First-principles data

We ran r²SCAN ΔSCF on r²SCAN+rVV10 geometries on a C atom (in CH3; bonded to 3 H, and to 3 Ru of the surface) of the adsorbed product of the step OMe* → O* + CH3* (earlier: OMe is adsorbed alone) on adsorbate-free Ru (0001) facet (at a coverage of 0.99/nm²) (remark: the product may have lower forms) and found that its BE(C 1s) relative to the Fermi edge with single-line experimental calibration is 284.10 eV.

When a Zn atom (bonded to 4 O; to 5 O without the defect; 2.74 Å from the defect) at an O vacancy holding one H (charge -1; as H on metal; the missing O was bonded to 2 In, 1 Ga and 1 Zn; nearest metals In at 1.8 Å, In at 1.9 Å, In at 2.7 Å, In at 3.3 Å and Ga at 3.6 Å) in amorphous oxide with a metal composition of In:Ga:Zn = 5:1:3 is calculated with HSE06 on r²SCAN geometries (remark: such values missed their lab check; a learned potential made the glass; it may ionize in a larger cell; metals trap two of the electrons, and in HSE06 such forms are almost never as stable as charge +1; the sign means little, as η is near 1), the C_Q(⁶⁷Zn) is -20.8 MHz.

We ran r²SCAN-D4//ωB97X-D3(BJ) on the gas-phase dissociative ionization e⁻ + GeH3(NHtBu) → GeH3⁺ + NHtBu + 2 e⁻ (remark: not checked against measurements) and found that its thermochemical threshold at 0 K is 11.18 eV.

We ran LAK + Boltzmann transport with a constant mean free path on Ir5Sn7 [I4mm, tetragonal] (r2SCAN-relaxed structure) (remark: the same calculation in r2SCAN missed its lab check) and found that its apparent charge-carrier density from the modulus of the mean Hall constant at 295 K is 0.442 ×10²² cm⁻³ and its Hall mobility per nm of mean free path at 295 K is 4.22 cm²/Vs.